Crystal; Space group; Method; Energy of mixing from PbHgS2 and PbHgSe2 in the P3m1 structure [meV/atom]
PbHgSeS; Pm; HSE06; 4.602